DFT results

HgMg2TeSSe in Pm by MACE-MPA-0 (machine-learned potential) -> alloy formation enthalpy from the P3m1 parent compounds HgMg2S2Se and HgMg2Te2Se 13.38 meV per atom